Relaxed structures from a DFT study of a Ga vacancy near the interface of Al2O3 on Ga-terminated GaAs(001)

They can include metastable forms and reference structures, such as a clean host or a free molecule. Learned potentials proposed many of the starting structures, and made any amorphous part.

A periodic cell (Al56As48Ga55H2O95, net moment 1 μB), relaxed in r2SCAN:
256
Lattice="11.3358 0 0 0 11.3358 0 -0.0466 0.1965 31.2178" pbc="T T T"
O 1.752 4.112 0.244
Ga 8.665 8.709 0.168
Ga 2.569 8.833 0.241
Ga 8.164 2.753 0.265
Ga 5.793 5.513 0.33
Ga 0.129 11.27 0.317
Ga 5.269 0.488 0.494
Ga 2.87 2.924 0.986
As 9.814 4.305 1.386
As 1.258 7.166 1.476
As 7.06 7.282 1.484
As 4.097 10.077 1.702
As 9.894 10.077 1.74
As 1.339 1.354 1.911
As 6.965 1.475 1.878
As 4.371 4.46 1.965
Ga 8.463 5.76 2.92
Ga 11.226 2.987 2.994
Ga 2.698 5.869 3.044
Ga 5.607 8.633 3
Ga 11.301 8.555 3.056
Ga 8.452 0.064 3.202
Ga 2.787 0.036 3.3
Ga 5.708 2.986 3.339
As 1.33 4.376 4.449
As 9.854 7.146 4.445
As 9.848 1.588 4.505
As 4.163 7.264 4.461
As 6.996 9.982 4.529
As 4.207 1.532 4.617
As 7.142 4.458 4.571
As 1.326 9.949 4.586
Ga 11.263 0.129 5.912
Ga 2.747 2.984 5.937
Ga 5.602 5.848 5.885
Ga 11.278 5.778 5.912
Ga 8.445 8.562 5.904
Ga 5.631 0.105 5.993
Ga 8.487 2.982 5.982
Ga 2.787 8.608 5.99
As 1.343 1.538 7.341
As 4.196 4.428 7.301
As 9.846 10.027 7.303
As 7.05 1.56 7.368
As 9.895 4.383 7.389
As 1.349 7.189 7.37
As 7.024 7.198 7.363
As 4.204 10.031 7.392
Ga 5.607 3.018 8.73
Ga 2.771 0.132 8.77
Ga 8.468 0.107 8.753
Ga 11.287 2.946 8.792
Ga 2.806 5.81 8.777
Ga 8.448 5.783 8.79
Ga 5.633 8.621 8.803
Ga 11.257 8.641 8.765
As 4.196 1.603 10.113
As 9.869 1.509 10.198
As 1.385 4.379 10.159
As 7.034 4.377 10.221
As 4.189 7.242 10.223
As 9.837 7.225 10.211
As 1.349 10.044 10.183
As 7.045 10.072 10.181
Ga 5.569 0.167 11.522
Ga 11.312 0.13 11.635
Ga 2.764 2.949 11.572
Ga 8.429 2.89 11.623
Ga 0.002 5.816 11.568
Ga 5.606 5.818 11.629
Ga 8.431 8.672 11.641
Ga 2.821 8.736 11.662
As 9.957 4.314 12.915
As 4.187 4.356 12.971
As 1.421 7.186 13.039
As 4.351 10.075 12.973
As 1.406 1.547 13.057
As 7.007 1.465 13.057
As 7.062 7.205 13.112
As 9.939 9.985 13.056
Ga 2.989 0.146 14.329
Ga 8.537 5.669 14.284
Ga 0.002 3 14.434
Ga 5.552 2.952 14.396
Ga 8.455 11.319 14.439
Ga 2.891 5.782 14.482
Ga 0.006 8.545 14.501
As 5.632 8.118 14.915
As 7.002 4.428 15.648
As 1.699 9.906 15.738
As 9.936 1.45 15.78
As 9.867 7.024 15.839
As 4.155 1.626 15.951
As 1.437 4.344 15.962
As 7.167 9.9 16.062
Ga 5.727 6.311 16.611
Ga 0.311 0.142 16.949
Ga 8.275 2.841 16.864
Ga 5.834 0.36 17.175
H 4.416 5.766 17.247
Ga 0.194 5.964 17.323
Ga 8.265 8.053 17.357
Ga 2.438 2.703 17.574
Ga 2.518 8.765 17.827
O 7.04 1.719 17.855
O 0.909 7.692 17.946
O 6.72 7.215 17.979
O 1.33 1.216 18.186
O 8.735 3.646 18.442
O 11.219 10.38 18.424
O 4.247 8.389 18.498
O 4.807 11.227 18.665
Al 11.078 8.684 18.845
O 11.27 5.068 18.927
O 9.432 7.971 18.905
O 2.903 3.86 18.977
O 2.359 10.021 19.288
Al 7.565 2.41 19.459
Al 5.796 7.566 19.503
Al 1.112 11.306 19.575
Al 10.038 3.86 19.673
Al 4.127 9.74 19.733
O 6.367 3.758 20.005
Al 5.224 0.789 20.086
Al 4.372 4.01 20.111
Al 1.38 4.739 20.13
O 4.878 5.985 20.128
O 6.931 0.748 20.302
O 9.124 2.314 20.336
O 0.357 3.147 20.349
O 1.87 6.586 20.289
O 6.076 9.305 20.321
O 7.292 6.883 20.428
Al 8.838 7.653 20.6
O -0.001 8.604 20.613
O 4.356 2.206 20.715
O 9.036 4.91 20.842
Al 7.219 5.159 20.778
O 10.882 11.274 20.764
O 1.852 0.868 21.031
Al 3.465 6.654 21.012
O 3.924 8.386 21.074
O 8.722 9.341 21.116
Al 7.324 10.484 21.168
O 4.313 10.987 21.164
O 3.056 4.628 21.278
Al 9.731 1.12 21.361
Al 0.562 7.06 21.417
Al 10.389 9.794 21.595
Al 0.901 2.203 21.691
O 0.298 5.274 21.656
Al 3.405 1.126 21.812
O 9.875 7.119 22.048
O 8.56 0.221 22.218
Al 5.005 9.25 22.241
Al 9.979 5.245 22.39
O 6.72 5.16 22.493
O 10.764 1.831 22.63
O 2.142 2.745 22.849
O 6.46 10.295 22.805
O 3.534 6.551 22.889
Al 2.944 4.47 23.043
O 1.034 7.659 23.029
O 6.028 7.849 23.019
O 6.656 2.089 23.249
O 9.007 3.837 23.299
Al 5.373 6.163 23.318
O 10.74 9.68 23.327
O 3.978 0.817 23.453
Al 7.218 3.772 23.498
O 4.598 4.366 23.617
O 3.689 9.383 23.561
Al 7.648 0.332 23.743
Al 10.63 7.603 23.834
Al 2.626 7.893 23.803
Al 9.832 2.448 24.006
O 10.617 5.807 24.026
Al 7.13 8.84 24.074
O 1.482 0.676 24.289
Al 5.322 1.597 24.27
Al 0.368 10.658 24.476
Al 3.062 10.874 24.457
Al 1.522 2.566 24.628
O 2 4.449 24.576
O 8.231 10.175 24.553
O 8.761 7.798 24.673
O 8.746 1.381 24.83
O 11.141 3.074 24.972
O 1.749 9.669 25.015
O 6.803 4.201 25.143
O 5.283 6.274 25.069
O 6.408 0.478 25.197
Al 4.992 4.439 25.403
Al 10.864 4.798 25.407
O 4.664 2.629 25.508
O 2.316 7.172 25.482
Al 9.463 9.377 25.503
O 11.002 8.157 25.576
O 6.093 8.947 25.605
O 10.592 10.77 25.824
O 3.973 11.376 25.934
Al 2.233 5.453 26.043
Al 1.317 8.451 26.242
O 9.378 5.126 26.327
Al 5.838 7.326 26.331
Al 7.784 1.141 26.415
O 2.019 2.298 26.381
Al 5.641 10.513 26.374
Al 8.949 7.088 26.503
Al 3.692 1.713 26.603
O 3.749 4.847 26.644
Al 7.592 4.562 26.706
O 0.609 5.231 26.752
O 7.323 6.496 26.805
O 7.914 2.775 27.028
O 8.853 8.902 27.092
O 4.602 7.228 27.576
Al 10.532 11.086 27.554
O 6.682 11.481 27.601
O 9.071 0.686 27.798
Al 0.853 2.297 27.783
O 6.039 4.519 27.79
O 2.078 9.01 27.758
O 4.82 9.83 27.851
O 0.694 0.551 28.02
O 10.664 3.158 27.993
O 9.927 6.912 27.999
Al 10.386 5.171 28.107
O 4.344 1.667 28.216
Al 4.495 5.534 28.257
Al 9.003 2.648 28.425
Al 3.735 8.526 28.394
O 10.999 9.691 28.5
O 8.612 4.509 28.738
Al 9.641 8.546 28.767
Al 4.81 11.301 28.785
Al 1.413 10.348 28.922
O 1.858 2.845 29.121
O 2.992 5.416 29.073
Al 7.682 11.454 29.218
Al 6.936 4.852 29.286
O 3.009 11.294 29.298
Al 3.132 1.724 29.538
O 0.082 5.344 29.588
O 5.659 6.02 29.727
O 8.419 9.843 29.708
Al 1.703 4.589 29.787
O 8.273 1.848 29.874
O 3.511 8.491 30.073
O 6.002 11.45 30.082
H 10.779 0.97 30.391
O 9.778 7.732 30.47
O 1.16 10.144 30.704
O 6.902 4.231 30.925
O 3.947 1.99 31.051
Ga 10.853 6.269 31.147

A periodic cell (Al56As48Ga55H2O95, net moment 1 μB), relaxed in r2SCAN:
256
Lattice="11.3358 0 0 0 11.3358 0 -0.0466 0.1965 31.2178" pbc="T T T"
Ga 8.673 8.699 0.167
Ga 2.579 8.821 0.236
Ga 8.171 2.744 0.265
O 1.737 4.083 0.259
Ga 5.802 5.506 0.331
Ga 0.14 11.255 0.317
Ga 5.277 0.47 0.493
Ga 2.876 2.904 0.986
As 9.83 4.288 1.382
As 1.274 7.148 1.472
As 7.08 7.262 1.488
As 4.117 10.049 1.702
As 9.91 10.055 1.741
As 1.356 1.327 1.913
As 6.979 1.453 1.876
As 4.384 4.438 1.958
Ga 8.48 5.735 2.916
Ga 11.242 2.962 2.985
Ga 2.714 5.844 3.035
Ga 5.628 8.602 3.002
Ga 11.316 8.53 3.05
Ga 8.468 0.04 3.197
Ga 5.721 2.963 3.33
Ga 2.805 11.342 3.296
As 1.355 4.344 4.441
As 9.874 7.117 4.441
As 9.873 1.557 4.5
As 4.188 7.22 4.46
As 7.022 9.949 4.526
As 4.229 1.5 4.609
As 7.161 4.426 4.565
As 1.348 9.915 4.581
Ga 11.286 0.093 5.904
Ga 2.768 2.946 5.929
Ga 11.301 5.743 5.896
Ga 5.623 5.798 5.892
Ga 8.472 8.529 5.906
Ga 5.655 0.07 5.979
Ga 8.506 2.946 5.969
Ga 2.815 8.571 5.974
As 1.369 1.5 7.338
As 4.229 4.353 7.315
As 1.383 7.145 7.346
As 9.881 9.994 7.307
As 7.085 1.507 7.353
As 9.923 4.341 7.368
As 7.041 7.163 7.355
As 4.224 9.998 7.375
Ga 5.646 2.923 8.747
Ga 11.31 8.599 8.747
Ga 2.802 0.093 8.764
Ga 8.497 0.072 8.758
Ga 11.298 2.897 8.781
Ga 8.475 5.74 8.762
Ga 2.826 5.756 8.751
Ga 5.653 8.598 8.791
As 1.409 4.318 10.135
As 4.253 1.482 10.161
As 9.898 1.469 10.216
As 7.084 4.305 10.183
As 4.218 7.178 10.179
As 9.873 7.194 10.153
As 1.381 10.025 10.188
As 7.098 10.012 10.173
Ga 2.807 2.887 11.531
Ga -0.014 5.761 11.495
Ga 8.445 2.845 11.649
Ga 5.74 5.829 11.565
Ga 8.44 8.558 11.64
Ga 2.858 8.66 11.618
Ga 5.662 11.376 11.613
Ga 11.313 11.407 11.672
As 4.255 4.321 12.854
As 9.939 4.347 12.921
As 1.323 7.212 12.942
As 1.493 1.48 13.043
As 7.035 1.431 13.114
As 6.918 7.327 13.066
As 4.374 9.925 13.059
As 9.893 9.974 13.077
Ga 2.915 5.854 14.11
Ga 8.456 5.824 14.205
Ga 5.508 2.912 14.396
Ga 0.072 3.003 14.359
Ga 11.301 8.563 14.526
Ga 3.025 11.404 14.473
Ga 8.459 11.293 14.589
As 7.017 4.416 15.542
As 10.002 1.565 15.795
As 9.778 7.051 15.839
As 1.652 9.885 15.796
As 4.161 1.627 16.012
As 6.99 9.925 16.005
As 1.507 4.453 16.128
As 3.321 6.304 16.393
Ga 8.27 2.902 16.899
Ga 0.289 0.17 16.968
Ga 5.603 5.56 17.137
Ga 5.913 0.361 17.235
Ga 8.066 8.097 17.306
Ga 0.067 6.02 17.377
Ga 2.417 2.678 17.659
Ga 2.484 8.584 17.833
O 7.028 1.809 17.891
O 6.54 7.069 17.883
O 0.744 7.726 17.968
O 1.325 1.208 18.216
H 5.224 4.425 18.191
O 11.143 10.439 18.435
O 8.7 3.732 18.467
O 4.242 8.382 18.557
O 4.783 11.239 18.668
Al 10.938 8.748 18.83
O 9.3 8.023 18.866
O 2.809 3.878 19.031
O 11.226 5.091 18.959
O 2.304 9.976 19.267
Al 7.544 2.444 19.509
Al 5.756 7.575 19.486
Al 1.093 11.28 19.592
Al 10.019 3.878 19.694
Al 4.062 9.755 19.74
Al 5.197 0.803 20.084
Al 4.382 4.061 20.065
Al 1.369 4.754 20.14
O 4.851 6.031 20.149
O 6.409 3.754 20.157
O 6.906 0.76 20.308
O 9.136 2.306 20.306
O 1.855 6.617 20.271
O 6.047 9.303 20.348
O 0.334 3.169 20.366
O 7.278 6.882 20.378
Al 8.809 7.68 20.59
O 11.24 8.607 20.592
O 4.331 2.232 20.682
Al 7.244 5.182 20.832
O 10.874 11.268 20.793
O 9.042 4.914 20.88
O 1.837 0.874 21.032
Al 3.438 6.68 21.035
O 3.859 8.423 21.112
O 8.682 9.353 21.143
Al 7.294 10.501 21.173
O 4.284 11.01 21.165
O 3.061 4.671 21.283
Al 9.727 1.129 21.362
Al 0.542 7.09 21.394
Al 10.344 9.803 21.62
Al 0.89 2.212 21.69
O 0.299 5.306 21.664
Al 3.389 1.166 21.809
O 9.841 7.132 22.061
O 8.55 0.24 22.219
Al 4.988 9.273 22.236
Al 9.984 5.268 22.408
O 6.749 5.224 22.543
O 10.755 1.844 22.633
O 2.146 2.755 22.836
O 6.442 10.325 22.814
O 3.527 6.569 22.911
Al 2.955 4.486 23.039
O 1.024 7.696 23.007
O 6.015 7.876 23.02
O 6.66 2.113 23.259
O 9.009 3.857 23.324
Al 5.369 6.193 23.329
O 10.716 9.687 23.347
O 3.972 0.846 23.453
Al 7.217 3.799 23.512
O 4.609 4.383 23.618
O 3.688 9.407 23.577
Al 7.64 0.352 23.746
Al 10.623 7.622 23.831
Al 2.615 7.921 23.795
Al 9.829 2.46 24.014
O 10.629 5.828 24.038
Al 7.118 8.86 24.072
O 1.475 0.69 24.287
Al 5.319 1.62 24.269
Al 0.36 10.673 24.479
Al 3.058 10.895 24.455
Al 1.527 2.577 24.624
O 2.011 4.451 24.573
O 8.22 10.191 24.558
O 8.754 7.812 24.681
O 8.745 1.391 24.839
O 11.146 3.086 24.972
O 1.741 9.685 25.017
O 5.285 6.288 25.081
O 6.402 0.498 25.203
O 6.798 4.207 25.161
Al 4.989 4.455 25.406
Al 10.865 4.807 25.41
O 4.657 2.647 25.511
O 2.307 7.185 25.473
Al 9.456 9.39 25.501
O 10.997 8.166 25.58
O 6.093 8.956 25.61
O 10.587 10.782 25.829
O 3.968 11.389 25.936
Al 2.236 5.465 26.031
Al 1.312 8.461 26.239
O 9.382 5.13 26.335
Al 5.845 7.337 26.341
Al 7.78 1.152 26.418
O 2.019 2.306 26.382
Al 5.635 10.524 26.366
Al 8.955 7.099 26.503
Al 3.693 1.725 26.605
Al 7.594 4.57 26.712
O 3.748 4.865 26.655
O 0.616 5.238 26.753
O 7.33 6.505 26.816
O 7.919 2.783 27.041
O 8.858 8.912 27.098
O 4.607 7.231 27.588
Al 10.531 11.088 27.558
O 6.674 11.49 27.607
O 9.067 0.684 27.806
Al 0.858 2.297 27.783
O 6.048 4.525 27.806
O 2.081 9.013 27.756
O 4.822 9.836 27.845
O 0.696 0.552 28.023
O 10.671 3.16 27.996
O 9.936 6.917 27.999
Al 10.398 5.176 28.106
O 4.35 1.676 28.216
Al 4.509 5.537 28.269
Al 9.01 2.654 28.432
Al 3.74 8.535 28.39
O 11.004 9.695 28.507
O 8.629 4.513 28.754
Al 9.649 8.547 28.766
Al 4.83 11.311 28.773
Al 1.42 10.351 28.918
O 1.86 2.836 29.128
O 3.037 5.38 29.129
Al 7.693 11.453 29.216
Al 6.953 4.86 29.295
O 3.021 11.291 29.293
Al 3.14 1.718 29.538
O 0.102 5.345 29.586
O 5.69 6.039 29.736
O 8.425 9.84 29.714
Al 1.714 4.574 29.802
O 8.284 1.847 29.88
O 3.519 8.48 30.069
O 6.012 11.447 30.082
H 10.783 0.961 30.402
O 9.789 7.726 30.472
O 1.174 10.136 30.703
O 6.908 4.223 30.929
O 3.953 1.972 31.056
Ga 10.864 6.262 31.142

A periodic cell (Al56As48Ga55H2O95, net moment 1 μB), relaxed in r2SCAN:
256
Lattice="11.3358 0 0 0 11.3358 0 -0.0466 0.1965 31.2178" pbc="T T T"
Ga 8.654 8.687 0.18
Ga 2.564 8.806 0.249
Ga 8.156 2.73 0.277
O 1.736 4.078 0.266
Ga 5.786 5.482 0.343
Ga 0.122 11.239 0.333
Ga 5.26 0.454 0.509
Ga 2.856 2.889 1.005
As 9.81 4.272 1.399
As 1.256 7.133 1.488
As 7.056 7.243 1.501
As 4.096 10.033 1.719
As 9.89 10.039 1.757
As 1.333 1.313 1.932
As 6.963 1.438 1.889
As 4.368 4.419 1.977
Ga 8.454 5.715 2.936
Ga 11.214 2.941 3.012
Ga 5.598 8.576 3.021
Ga 2.691 5.821 3.055
Ga 11.291 8.51 3.069
Ga 8.445 0.02 3.216
Ga 2.779 11.321 3.315
Ga 5.699 2.938 3.351
As 9.845 1.534 4.528
As 1.329 4.323 4.463
As 9.848 7.095 4.46
As 4.154 7.197 4.489
As 6.997 9.922 4.539
As 4.204 1.475 4.63
As 7.134 4.403 4.59
As 1.319 9.894 4.603
Ga 11.257 0.067 5.936
Ga 11.27 5.718 5.92
Ga 5.591 5.771 5.919
Ga 8.44 8.504 5.925
Ga 2.739 2.919 5.951
Ga 8.474 2.921 6
Ga 2.768 8.539 6.007
Ga 5.624 11.366 5.995
As 4.191 4.329 7.341
As 9.844 9.961 7.336
As 1.344 1.472 7.365
As 7.05 1.466 7.372
As 9.893 4.32 7.395
As 1.326 7.122 7.393
As 7.014 7.138 7.38
As 4.194 9.958 7.396
Ga 5.599 2.873 8.756
Ga 11.273 2.877 8.804
Ga 2.779 5.725 8.783
Ga 8.448 5.72 8.793
Ga 5.611 8.552 8.817
Ga 11.238 8.566 8.811
Ga 2.769 11.382 8.783
Ga 8.469 11.378 8.786
As 4.204 1.443 10.182
As 9.876 1.439 10.232
As 7.062 4.245 10.17
As 1.363 4.298 10.175
As 4.178 7.145 10.215
As 1.345 9.986 10.216
As 7.04 9.99 10.203
As 9.795 7.164 10.259
Ga 5.613 5.644 11.525
Ga 2.74 2.828 11.557
Ga 11.306 5.746 11.579
Ga 5.653 11.391 11.639
Ga 8.441 2.827 11.656
Ga 2.775 8.6 11.656
Ga 8.365 8.605 11.72
Ga 11.293 11.387 11.692
As 4.178 4.232 12.882
As 9.933 4.287 12.96
As 1.376 7.12 13.04
As 4.274 9.958 13.048
As 7.043 1.429 13.132
As 1.41 1.48 13.097
As 6.892 7.053 13.063
As 9.884 9.953 13.118
Ga 8.485 5.67 14.308
Ga 3.106 5.88 14.313
Ga 5.521 2.918 14.399
Ga 2.98 0.113 14.458
Ga 0.103 3.079 14.478
Ga 11.308 8.499 14.514
Ga 8.496 11.339 14.596
As 5.033 7.619 14.681
As 6.94 4.436 15.663
As 9.993 1.569 15.8
As 1.643 9.889 15.777
As 1.593 4.481 15.926
As 9.815 7.029 15.864
As 4.183 1.61 16.004
As 7.093 9.975 16.033
Ga 5.629 6.271 16.69
Ga 8.27 2.898 16.904
Ga 0.296 0.194 16.975
Ga 5.919 0.368 17.234
Ga 0.21 5.998 17.309
Ga 8.218 8.216 17.33
H 4.355 5.744 17.402
Ga 2.455 2.751 17.569
O 7.036 1.802 17.901
O 6.67 7.286 17.904
Ga 2.5 8.794 17.869
O 0.885 7.73 17.961
O 1.344 1.257 18.192
O 11.217 10.427 18.445
O 8.727 3.719 18.47
O 4.227 8.414 18.532
O 4.815 11.261 18.693
Al 11.048 8.728 18.844
O 11.291 5.083 18.908
O 9.405 8.027 18.888
O 2.91 3.892 18.991
O 2.357 10.061 19.31
Al 7.562 2.462 19.495
Al 5.791 7.605 19.477
Al 1.115 11.347 19.588
Al 10.045 3.904 19.682
Al 4.126 9.78 19.758
O 6.359 3.8 20.034
Al 5.22 0.828 20.111
Al 4.372 4.043 20.132
Al 1.388 4.77 20.128
O 4.879 6.031 20.144
O 6.928 0.787 20.329
O 9.133 2.349 20.343
O 1.875 6.62 20.291
O 6.062 9.33 20.334
O 0.36 3.184 20.36
O 7.294 6.914 20.38
Al 8.837 7.691 20.586
O -0.022 8.63 20.613
O 4.355 2.244 20.743
Al 7.217 5.204 20.785
O 10.884 11.304 20.782
O 9.034 4.947 20.852
O 1.852 0.904 21.043
Al 3.467 6.699 21.023
O 3.896 8.434 21.107
O 8.712 9.372 21.122
Al 7.318 10.514 21.177
O 4.312 11.025 21.191
O 3.053 4.662 21.291
Al 9.731 1.151 21.371
Al 0.564 7.096 21.413
O 0.288 5.315 21.646
Al 10.377 9.824 21.605
Al 0.899 2.237 21.699
Al 3.398 1.166 21.837
O 9.857 7.153 22.058
O 8.566 0.247 22.23
Al 5.001 9.282 22.258
Al 9.974 5.282 22.395
O 6.725 5.202 22.503
O 10.764 1.865 22.638
O 6.462 10.323 22.818
O 2.148 2.767 22.859
O 3.537 6.576 22.903
O 1.035 7.689 23.029
O 6.027 7.877 23.028
Al 2.95 4.495 23.054
O 6.658 2.117 23.261
O 9.005 3.866 23.308
Al 5.373 6.193 23.33
O 10.734 9.7 23.337
O 3.974 0.847 23.478
Al 7.216 3.803 23.503
O 4.603 4.387 23.629
O 3.694 9.41 23.589
Al 7.65 0.352 23.753
Al 10.627 7.63 23.832
Al 2.626 7.92 23.809
Al 9.828 2.475 24.015
O 10.62 5.833 24.031
Al 7.131 8.858 24.086
O 1.476 0.696 24.3
Al 5.326 1.624 24.285
Al 0.362 10.678 24.485
Al 3.059 10.898 24.475
Al 1.522 2.584 24.637
O 2 4.469 24.583
O 8.229 10.195 24.57
O 8.754 7.815 24.686
O 8.748 1.401 24.841
O 11.142 3.097 24.98
O 1.744 9.691 25.027
O 5.285 6.294 25.083
O 6.408 0.498 25.209
O 6.805 4.221 25.153
Al 4.994 4.461 25.416
Al 10.867 4.821 25.41
O 4.669 2.651 25.528
O 2.314 7.191 25.486
Al 9.46 9.39 25.516
O 10.998 8.171 25.582
O 6.095 8.96 25.618
O 10.59 10.781 25.838
Al 2.233 5.472 26.047
O 3.971 11.394 25.953
Al 1.312 8.466 26.247
O 9.38 5.136 26.335
Al 5.842 7.34 26.348
Al 7.783 1.151 26.424
O 2.019 2.313 26.392
Al 5.637 10.526 26.381
Al 8.951 7.099 26.512
Al 3.695 1.733 26.619
Al 7.594 4.572 26.715
O 3.746 4.867 26.657
O 0.61 5.248 26.76
O 7.326 6.507 26.821
O 7.915 2.784 27.041
O 8.856 8.911 27.107
O 4.605 7.232 27.595
Al 10.53 11.089 27.568
O 6.676 11.49 27.614
O 9.067 0.688 27.808
Al 0.853 2.298 27.792
O 6.041 4.526 27.799
O 2.075 9.014 27.766
O 4.819 9.835 27.857
O 0.694 0.553 28.032
O 10.665 3.161 28.001
O 9.932 6.917 28.008
Al 10.393 5.176 28.113
O 4.341 1.675 28.234
Al 4.498 5.537 28.275
Al 9.004 2.652 28.436
Al 3.734 8.533 28.401
O 10.996 9.695 28.517
O 8.617 4.512 28.753
Al 9.641 8.546 28.78
Al 4.814 11.306 28.788
Al 1.412 10.347 28.933
O 1.853 2.835 29.138
O 3.012 5.388 29.115
Al 7.682 11.45 29.228
Al 6.939 4.847 29.298
O 3.01 11.287 29.305
Al 3.127 1.714 29.554
O 0.088 5.339 29.599
O 5.668 6.016 29.745
O 8.415 9.835 29.724
Al 1.705 4.574 29.811
O 8.274 1.842 29.883
O 3.507 8.476 30.079
O 6 11.44 30.094
H 10.766 0.942 30.414
O 9.774 7.717 30.483
O 1.163 10.127 30.715
O 6.894 4.205 30.931
O 3.936 1.958 31.074
Ga 10.846 6.252 31.158
